Simulation summary

[DFT (r2SCAN)] trigonal Y3Rh2Ir intermetallic [P-3m1, No. 164]: (ρλ)_max (worst transport axis) = 18.6 ×10⁻¹⁶ Ω m²
[DFT (r2SCAN)] trigonal nickel gold arsenide (NiAuAs2) [P-3m1, No. 164]: (ρλ)_max (worst transport axis) = 16.2 ×10⁻¹⁶ Ω m²
[DFT (r2SCAN)] tetragonal Y2Au3Ga4Al intermetallic [P-4m2, No. 115]: (ρλ)_max (worst transport axis) = 20.1 ×10⁻¹⁶ Ω m²
[DFT (r2SCAN)] monoclinic ScHfFe2Al4 intermetallic [Pm, No. 6]: (ρλ)_max (worst transport axis) = 46.7 ×10⁻¹⁶ Ω m²